1. gas-phase dissociation Nb(NtBu)Cl2⁻ → NbCl2⁻ + NtBu: ωB97M-V//ωB97X-D3(BJ) (remark: not checked against measurements; far from the other functionals; a ground state's spin is unsure) ΔE_diss(0 K) 5.49 eV
2. gas-phase dissociation ZrMe(OMe)⁻ → Zr(OMe) + CH3⁻: ωB97M-V//ωB97X-D3(BJ) (remark: not checked against measurements) ΔE_diss(0 K) 3.39 eV
3. gas-phase dissociation Mg(NMe2)(OH)⁻ → Mg(OH)⁻ + NMe2: ωB97M-V//ωB97X-D3(BJ) (remark: not checked against measurements) ΔE_diss(0 K) 1.99 eV
4. gas-phase bond cleavage in FeI2(CO)4⁻ yielding FeI(CO)4 + I⁻: ωB97M-V//ωB97X-D3(BJ) (remark: not checked against measurements) ΔE_diss(0 K) 1.18 eV
5. the gas-phase dissociation InCl(PH3)⁺ → In(PH3) + Cl⁺: ωB97M-V//ωB97X-D3(BJ) (remark: not checked against measurements) ΔE_diss(0 K) 9.23 eV
6. gas-phase dissociation As(tBu)Cl2⁺ → AsCl2⁺ + tBu: ωB97M-V//ωB97X-D3(BJ) (remark: not checked against measurements) ΔE_diss(0 K) 2.28 eV
7. gas-phase dissociation Hf(NMe2)3(OMe)⁺ → Hf(NMe2)2(OMe) + NMe2⁺: ωB97M-V//ωB97X-D3(BJ) (remark: not checked against measurements; a ground state's spin is unsure; the ion is taken intact, though it has a lower isomer) ΔE_diss(0 K) 5.90 eV
8. gas-phase bond cleavage in HfClBr⁻ yielding HfCl + Br⁻: ωB97M-V//ωB97X-D3(BJ) (remark: not checked against measurements) ΔE_diss(0 K) 2.56 eV
9. gas-phase dissociation AlH(SiMe3)⁻ → AlH + SiMe3⁻: ωB97M-V//ωB97X-D3(BJ) (remark: not checked against measurements) ΔE_diss(0 K) 1.75 eV
10. gas-phase dissociation Al(iPr)2⁺ → Al(iPr)⁺ + iPr: ωB97M-V//ωB97X-D3(BJ) (remark: not checked against measurements) ΔE_diss(0 K) 2.67 eV
11. the gas-phase dissociation MoCl4(OiPr)⁺ → MoCl3(OiPr) + Cl⁺: ωB97M-V//ωB97X-D3(BJ) (remark: not checked against measurements; far from the other functionals; the ion is at best metastable) ΔE_diss(0 K) 6.55 eV
12. the gas-phase dissociation V(NMe2)4⁻ → V(NMe2)3⁻ + NMe2: ωB97M-V//ωB97X-D3(BJ) (remark: not checked against measurements) ΔE_diss(0 K) 2.96 eV